Within r²SCAN, Mn on the Ni site at the (110) twin boundary in MnP-type NiSi (with 1.47 solute atoms per square nanometre) (remark: not checked against measurements) is found to have a lowest segregation energy relative to the same kind of site in bulk NiSi (negative if bound) of -0.14 eV.